1. AuGeTe in Pmn2<sub>1</sub>: r²SCAN+rVV10 density 8.60 g/cm³, energy above competing phases 38 meV/atom, cohesive energy 3.48 eV/atom, states at Fermi level 0.31 per eV per atom
2. La<sub>4</sub>Pd<sub>3</sub>Sn in Pmm2, fluorine interstitial defect (F<sub>i</sub>): r²SCAN binding energy of one added F atom 5.21 eV, volume that one added F atom takes up 5.5 Å³, change of the cell's net moment with one F atom added 0.00 μB
3. full-Heusler Co<sub>2</sub>MnSi: r²SCAN density 7.66 g/cm³, energy above competing phases -122 meV/atom, cohesive energy 4.83 eV/atom, states at Fermi level 0.28 per eV per atom
4. TlAg<sub>16</sub>Al<sub>8</sub>B<sub>7</sub>S<sub>32</sub> in I-4: B3LYP magnetic moment 0.00 μB/atom
5. Hf<sub>4</sub>PdAg in P4/mmm: GGA-PBEsol volume 19.4 Å³/atom
6. Nb<sub>2</sub>CrB<sub>2</sub> in P4/mbm: GGA-PBEsol volume 11.2 Å³/atom
7. Ag<sub>2</sub>CdSnSe<sub>2</sub>S<sub>2</sub> in C2, antimony incorporated on the tin sublattice (Sb<sub>Sn</sub>): r²SCAN+rVV10, against HSE06's band edges defect's donor level, below the conduction-band bottom 0.30 eV, defect's acceptor level, above the valence-band top 0.99 eV, defect's deepest level, from the nearer band edge 0.30 eV, peak of the defect's emission 0.42 eV, defect's classical barrier to capture 0.14 eV
8. SrV<sub>2</sub>O<sub>5</sub> in Pmmn: r²SCAN largest atomic moment 0.69 μB, magnetisation 0.00 T, lead of parallel spins over the best other order -21 meV per magnetic atom
9. hexagonal PuAl<sub>3</sub>: r²SCAN spin polarisation of the current, negative for the minority spin 0.00 %, lowest plasma frequency of any direction 1.27 eV, highest plasma frequency of any direction 1.54 eV, resistivity times mean free path 39.1 10⁻¹⁶ Ω m², resistivity times mean free path, along the best axis 33.5 10⁻¹⁶ Ω m², resistivity times mean free path, along the worst axis 42.6 10⁻¹⁶ Ω m²
10. Mg8Sn7CAs16 in I-4: HSEsol volume 25.6 Å³/atom
11. ThCo<sub>3</sub>Si<sub>2</sub>(20-21) surface in P6/mmm: r²SCAN work function 3.90 eV
12. CsAgCO<sub>3</sub> in Ibca: r²SCAN bulk modulus 28 GPa